First-principles data

RbTlLaInO$_4$ (space group P2/m, monoclinic) / MACE-MPA-0 (machine-learned potential) / mixing enthalpy with respect to P2/m Rb$_2$LaInO$_4$ and P2/m Tl$_2$LaInO$_4$ 11.52 meV/atom